Crystal & System & Method & Remark & Result \\
\hline
film of Mo$_{2}$N on 3C-SiC(110) & - & DFT (r2SCAN) & - & interfacial energy γ 1.96 J/m² \\
F-43m GaN(110) on I-43d Bi4Ge3O12(110) & - & r2SCAN+rVV10 with HSE06 band edges & - & valence band offset of GaN with respect to Bi$_{4}$Ge$_{3}$O$_{12}$ 1.43 eV \\
Na$_{2}$Te(111) [Fm$\bar{3}$m] covered by Ti(0001) [P6$_{3}$/mmc] & - & r2SCAN+rVV10 & - & d$_{min}$ (film–substrate) 2.99 angstrom; dipole potential step across the interface 3.18 eV \\
Rh(100) [Fm$\bar{3}$m] covered by LaOCl(001) [P4/nmm] & - & r2SCAN+rVV10 & an idealized interface; this method failed its lab check & inverse interface capacitance (electronic response only) -2.0 m²/F; added EOT (electronic response only) -0.7 angstrom \\
film of PtBi on 4H-SiC(0001) & - & r2SCAN with HSE06 band edges & this method failed its lab check & n-type barrier height 1.68 eV; p-type barrier height 1.46 eV \\
LaRh$_{2}$(100) [Fd$\bar{3}$m]/AlGa$_{3}$N$_{4}$(010) [Cm] [wurtzite (11-20)] contact & - & r2SCAN+rVV10 with HSE06 band edges & this method failed a lab check: a barrier's change between two metals on one substrate & n-type barrier height 1.68 eV; p-type barrier height 2.06 eV \\
SiC(110) [F$\bar{4}$3m] covered by Cu$_{3}$Al(100) [Pmmn] & - & r2SCAN+rVV10 & this method failed a lab check: work of separation & ideal work of separation (W$_{sep}$) 2.79 J/m² \\
In$_{0.25}$Ga$_{0.75}$As on (001) GaAs with Sb substitution for As at the interface & at a coverage of 0.78 × 10¹⁴ atoms cm⁻² & DFT (r2SCAN) & - & energy of segregation to the interface from within GaAs 0.00 eV; energy of segregation to the interface from within In$_{0.25}$Ga$_{0.75}$As -0.04 eV; band offset shift (In$_{0.25}$Ga$_{0.75}$As − GaAs) 0.00 eV \\
I4/mmm Pt2Si(100) on Fm-3m NiO(100) & - & r2SCAN+rVV10 & this method failed a lab check: work of separation & ideal work of separation (W$_{sep}$) 1.51 J/m² \\
amorphous Tb$_{0.7}$La$_{0.3}$O$_{1.5}$ in contact with GaN & - & r2SCAN with hybrid band edges & a learned potential made the glass; 4f levels left out & valence-edge offset (barrier for holes) 0.393 eV \\
Se_Ge or Se_Si at the Si$_{0.75}$Ge$_{0.25}$/Si(001) interface & at a coverage of 1.69 × 10¹⁴ atoms cm⁻² & DFT (r2SCAN) & the alloy is an ordered stand-in & dopant segregation energy (interface minus Si bulk) -0.05 eV; energy of segregation to the interface from within Si$_{0.75}$Ge$_{0.25}$ 0.01 eV; partition energy ΔE$_{part}$ (Si$_{0.75}$Ge$_{0.25}$ − Si) -0.05 eV \\
PdTe$_{2}$(0001) [P$\bar{3}$m1] covered by Sn(110) [I4$_{1}$/amd] & - & r2SCAN+rVV10 & - & ideal work of separation (W$_{sep}$) 0.82 J/m²; d$_{min}$ (film–substrate) 2.90 angstrom; contact potential -0.35 eV \\
film of Hf$_{2}$Ga on GaN(0001) & - & DFT (r2SCAN) & - & interfacial energy γ -3.08 J/m² \\
interfacial sulfur impurity on silicon lattice sites, CoSi$_{2}$(001) on Si(001), with half a monolayer of cobalt & at a coverage of 1.69 × 10¹⁴ atoms cm⁻² & DFT (r2SCAN) & another sort of site lies lower; the contact is strongly strained; a lone dopant may differ; an idealized interface; this method failed its lab check & substitutional impurity energy in the bulk of the silicon, referenced to the principal interfacial site 1.46 eV; substitutional impurity energy in the seventh atomic plane of silicon, referenced to the principal interface site 1.38 eV; energy at the substitutional site in the third Si atomic layer relative to the main interface site 0.67 eV; E$_{rel}$ (substitutional, Si atomic layer 2, main interface site = 0) 0.35 eV; energy on the substitutional site in the first atomic layer of Si relative to the main interface site 0.16 eV; relative energy of the interface interstitial (main interface site as zero) -0.03 eV \\
In$_{4}$Sn$_{3}$O$_{12}$(100) [P$\bar{1}$] covered by VIr$_{3}$(110) [Pm$\bar{3}$m] & - & r2SCAN+rVV10 & this method failed a lab check: work of separation & ideal work of separation (W$_{sep}$) 2.46 J/m² \\
amorphous HfO$_{2}$–largely disordered MgRu interface, with 7 O/nm² at the interface & - & DFT (r2SCAN) & a learned potential made the glass & electrode work function (WF) after interface cleavage 3.855 eV \\